Computed values

1. solid Cr(C7H5F3)(CO)3 (C7H5F3 has SMILES FC(F)(F)c1ccccc1), molecular crystal, sp. gr. P21/c, Z(primitive) = 4: rev-vdW-DF2 average Cr-C bond distance 2.085 Å, shortest O···H contact between neighbouring molecules 2.34 Å, shortest O···C contact between neighbouring molecules 3.01 Å, shortest F···H contact between neighbouring molecules 2.43 Å, shortest Cr···F contact between neighbouring molecules 4.06 Å